First-principles data

DFT-r2SCAN run on Ni9Mg2Y in R-3m, v_Mg× center, Mg-rich chemical potentials (remark: ends as Ni on Mg's site, 4.4 Å from a vacancy of Ni) finished: formation energy E_f = 2.39 eV
DFT-r2SCAN run on Cd2BiAg3O6 in C2/m, v_Bi× center, Bi-rich chemical potentials (remark: ends as Ag on Bi's site beside a vacancy of Ag) finished: formation energy E_f = 6.14 eV
DFT-r2SCAN run on Fe5SiB2 in I4/mcm, v_Si× center, Si-rich chemical potentials (remark: ends as B on Si's site beside a vacancy of B) finished: formation energy E_f = 1.58 eV
DFT-r2SCAN run on MnCuLa2Se5 in Cmc2_1, v_Cu× center, Cu-rich chemical potentials (remark: ends as Mn on Cu's site beside a vacancy of Mn) finished: formation energy E_f = 0.78 eV
DFT-r2SCAN run on VNbP in Pnma, Va_Nb× center, Nb-rich chemical potentials (remark: ends as V on Nb's site beside a vacancy of V) finished: formation energy E_f = 1.94 eV
DFT-r2SCAN run on In2ZnIr5B2 in P4/mbm, v_Zn× center, Zn-rich chemical potentials (remark: ends as In on Zn's site beside a vacancy of In) finished: formation energy E_f = 0.65 eV
DFT-r2SCAN run on AgPd5P in P4/mmm, v_Ag× center, Ag-rich chemical potentials (remark: ends as Pd on Ag's site beside a vacancy of Pd) finished: formation energy E_f = 1.21 eV
DFT-r2SCAN run on Co2NiIrAl4 in R-3m, neutral Ir vacancy, Ir-rich (remark: ends as Co on Ir's site beside a vacancy of Co) finished: formation energy E_f = 2.04 eV
DFT-r2SCAN run on NiV2S4 in C2/m, neutral V vacancy, V-rich (remark: ends as Ni on V's site, 4.4 Å from a vacancy of Ni) finished: formation energy E_f = 3.13 eV
DFT-r2SCAN run on Au2CuF8 in P2_1/c, v_Au× center, Au-rich chemical potentials (remark: ends as Cu on Au's site beside a vacancy of Cu) finished: formation energy E_f = 3.89 eV
DFT-r2SCAN run on V2Ti2C3 in C2/m, Va_Ti× center, Ti-rich chemical potentials (remark: ends as V on Ti's site beside a vacancy of V) finished: formation energy E_f = 5.22 eV
DFT-r2SCAN run on TaGdNaKO5 in P4/nmm, v_Gd× center, Gd-rich chemical potentials (remark: ends as K on Gd's site beside a vacancy of K) finished: formation energy E_f = 12.50 eV